DFT results

low-cristobalite SiO<sub>2</sub> (101) facet carrying trimethylsilyloxy groups at 2.4/nm² and OH at 2.4/nm², C atom (in C5H2F6O2; bonded to H and 2 C) of reacted hexafluoroacetylacetone (enol) (turned into C6H5F6O2 (with CH3 from the slab, on Si)), coverage 0.61 per nm² / HSE06 ΔSCF on r2SCAN+rVV10 geometries (remark: not checked against measurements; one of several forms of this termination; other products may be lower) / C 1s binding energy minus that of C attached to H and 2 C in gas-phase hexafluoroacetylacetone -2.19 eV
bare Ru(0001), band of the in-plane vibration of H bonded to three Ru (2 modes per cell) at the reacting site before the step F* + H* → HF (earlier: HF dissociates at a bond to H), 1.0 nm² cell / r2SCAN+rVV10 (remark: not checked against measurements) / out-of-plane IR intensity per cell 0.0 km/mol